Computed values

formula & symmetry & case & functional & remark & result \\
\hline
gaseous CHBr⁻ & - & doublet, anion of: bromomethylene & ωB97X-D3(BJ) & - & zero-point energy 0.269 eV \\
polar orthorhombic Hf$_{0.5}$Zr$_{0.5}$O$_{2}$ (space group 29) with cation-site Mg at 3.12% and compensating O vacancies on 1.56% of the O sublattice & - & (001)-oriented film at 0% epitaxial strain, biaxial, one Zr$_{16}$Hf$_{15}$MgO$_{63}$ special quasirandom structure, uniform switching through the Pbcm phase, oxygen ions passing through the cation planes & PBEsol & not checked against measurements & switching barrier E$_{b}$ 148.3 meV per formula unit; ΔE between final and initial polarization states, E$_{final}$ − E$_{initial}$, with dopants kept on their original sites 0.5 meV per formula unit; half the switched polarization along c 66.0 μC/cm² \\
complex of a Ga vacancy and 2 added H near the a-SiO$_{2}$/a-InGaZnO$_{4}$ interface & - & d$_{int}$ = 2.6 Å (in a-InGaZnO$_{4}$, from interface #1) & HISS & one site in one model; one charge is only metastable; the glass itself may hold the carrier; includes a wider rearrangement of the stack; the same calculation in HSE06 missed its lab check & Fermi level above the amorphous InGaZnO$_{4}$ VBM at which charge states +2 and +1 have equal formation energy -0.41 eV \\
Si-terminated bare CoSi$_{2}$(111) surface (outermost trilayer Si-Co-Si) & - & C atom (bonded to O and 2 C, and to Si of the surface) of intact adsorbed hexafluoroacetylacetone (enol), surface concentration Γ = 0.91 nm⁻² & r2SCAN on r2SCAN+rVV10 geometries & - & Bader effective charge of carbon in the ground state 0.09 e; final-state partial charge on C from Bader analysis, including the charge of the core hole -0.70 e; gain in QTAIM electron population of the adsorbate due to the core hole (exaggerates the charge transfer) 0.65 \\
regular Si-O bond near the interface of SiO2 on Si0.75Ge0.25(001) strained to Si & - & 0.6 Å into the Si0.75Ge0.25 from interface 1, total charge 0, reaction: Si-O + H2O → Si-OH + H-O & r2SCAN + harmonic transition-state theory & one path at one site in one model; the products have a lower arrangement; only H's modes are counted; no tunnelling; not checked against measurements & kinetic isotope effect on the reverse rate constant, k$_{H}$/k$_{D}$, at 125 °C 3.3; kinetic isotope effect on the reverse rate constant, k$_{H}$/k$_{D}$, at 400 °C 2.2 \\
amorphous Zr$_{2}$Al$_{2}$O$_{7}$ network & - & reaction Al-O + H2O → Al-OH + H-O of one molecule with one Al-O bond, at one typical 1.82 Å bond of the attacked AlO5 unit, leaving O shared by 1 Al and 2 Zr, its other bonds at 108° and 136° to this one & PBE0-D3(BJ) on r2SCAN+rVV10 geometries & a learned potential made the glass; the attacked bond doesn't fully break & theoretical HOMO–LUMO gap of the product cell at Γ 6.10 eV \\
InGaZnO$_{4}$ (amorphous, low density, 5.53 g/cm³) & - & Zn atom (bonded to 5 O; 2.72 Å from the defect) at interstitial H (charge -1; as H on metal; nearest metals Zn at 1.7 Å, Zn at 1.9 Å, Zn at 2.1 Å, Ga at 2.7 Å and Zn at 2.7 Å) & LAK on r2SCAN geometries & such values missed their lab check; a learned potential made the glass; usually not the lowest form at this charge & ⁶⁷Zn C_Q -20.7 MHz \\
polar orthorhombic Hf$_{0.5}$Zr$_{0.5}$O$_{2}$ (space group 29) with cation-site Y at 6.25% and compensating O vacancies on 1.56% of the O sublattice & - & polar-phase (001) in-plane lattice, ε$_{∥}$ = +3%, this phase in its lowest-energy epitaxial orientation, single quasirandom Hf$_{15}$Zr$_{15}$Y$_{2}$O$_{63}$ supercell & HSE06 on r2SCAN+rVV10 geometries & not checked against measurements & theoretical electronic band gap (counting any defect levels) 5.0 eV \\
Fe-doped Pbcn HfO$_{2}$ (6.25 cat.% Fe) with compensating O vacancies on 1.56% of O sites & - & no applied stress, one SQS realization with cell contents Hf$_{30}$Fe$_{2}$O$_{63}$ & PBEsol & not checked against measurements & energy above the polar orthorhombic phase (Pca2_1) 62.6 meV per formula unit \\
the reaction CCCHCHCC* → CHCHCC* + C2* on Mo(321) & - & - & harmonic transition-state theory on optB88-vdW//rev-vdW-DF2 & the same calculation in rev-vdW-DF2 missed its lab check on barriers & log10 k$_{fwd}$ (s⁻¹) at 200 °C 3.5; log10 k$_{fwd}$ (s⁻¹) at 300 °C 5.2; log10 k$_{fwd}$ (s⁻¹) at 400 °C 6.3; log10 of the reverse rate constant in s⁻¹ at 300 °C, per site at unit coverages 0.8 \\
gas-phase ion-pair formation e⁻ + S(OH)(OiPr) → S(OH)⁻ + OiPr⁺ (rearranged) + e⁻ & - & - & B2GP-PLYP-D3(BJ)//ωB97X-D3(BJ) & not checked against measurements & E$_{th}$ (thermochemical, 0 K) 6.85 eV \\
2nd TS for Ga-N cleavage with HF$_{2}$⁻(aq) as the etching species and the Ga(OH)$_{2}$(H$_{2}$O)-NHGa(OH)$_{2}$(H$_{2}$O) cluster standing in for GaN & - & 3 further explicit waters, etchant at 1 mol/L, a path on which the metal first binds the new group; at this point: Ga-F forms and 2 H transfers & ωB97M-V/SMD//B3LYP-D4 & - & Ga(central)–N(leaving) Wiberg index 0.54; intrinsic atomic orbital (IAO) charge on the Ga center 1.35 e; IAO charge q(N) of the leaving atom -0.95 e; WBI of the forming Ga–F bond 0.14 \\
gaseous germanium tetrachloride (GeCl4) & - & Ge atom (bonded to 4 Cl), molecule in vacuo & HSE06 ΔSCF on r2SCAN+rVV10 geometries & a 3p hole stands in for the 3d one & germanium 3d5/2 ionisation energy referred to the vacuum level and calibrated against one measured line 39.52 eV; XPS chemical shift of Ge 3d5/2 vs. Ge bonded to 4 H in GeH$_{4}$(g) 2.67 eV \\
Li2Pd & P6/mmm & r2SCAN structure & r2SCAN+SOC + Boltzmann transport with a constant relaxation time & the same calculation in r2SCAN missed its lab check on Hall coefficients for a constant mean free path; the lattice has imaginary phonons at 295 K in one or more functionals; so anisotropic that a polycrystal's value can lie far from the mean & low-field Hall coefficient R$_{0}$ for H ∥ a at T = 295 K -1.01 ×10⁻¹⁰ m³/C; 295 K low-field ordinary Hall coefficient (B along c, electrons negative, holes positive) -0.405 ×10⁻¹⁰ m³/C; direction-averaged initial slope dρ_H/dB of the ordinary Hall resistivity at 295 K (negative if electron-like) -0.807 ×10⁻¹⁰ m³/C \\
reaction Ti(CH3CH(CH2)CH3)CpCl2* → Ti(CH3C(CH2)CH3)CpCl2* + H* on Al-terminated γ-TiAl(110) & - & - & RPBE//rev-vdW-DF2 & this method puts whole depositions too far uphill & reaction energy at infinite separation of the adsorbed species -0.10 eV \\
β-Ga$_{2}$O$_{3}$ & - & H$_\text{i}$–Ge$_\text{Ga}$ pair, global-minimum configuration found for each charge state & r²SCAN & the pair may not be bound; not checked against measurements & lowest principal elastic dipole moment at charge +2 and E$_{F}$ = E$_{v}$ (positive sign: defect expands the lattice) -1.4 eV; P$_{2}$ (principal elastic dipole components ordered P$_{1}$ ≤ P$_{2}$ ≤ P$_{3}$, positive = expansive), q = +2, E$_{F}$ = E$_{VBM}$ 2.7 eV; largest eigenvalue of the defect force-dipole tensor at charge +2, with the Fermi level at the valence band edge (positive when the defect expands the lattice) 4.5 eV \\